Simulation summary

Crystal & System & Theory & Remark & N Bader charge (core-hole state, incl. hole charge) [e] & Increase in the adsorbate's Bader electron population with the core hole (an overestimate of the charge transfer) \\
\hline
H:Si$_{0.5}$Ge$_{0.5}$(100)-(2×1) with both atoms of every dimer singly H-terminated & N atom (in N2, which has no bond to the surface; bonded to N; one of 2 alike) of reacted N2O (split into N2 (with no bond to the surface) and O (on Si)), coverage 0.82 per nm² & r²SCAN on r²SCAN+rVV10 geometries & one random arrangement of the alloy; other products may be lower; less sure, as electrons probably drifted into a level that the hole pulls down; a charge-transfer final state, so the main line may lie higher & -0.58 & 0.66 \\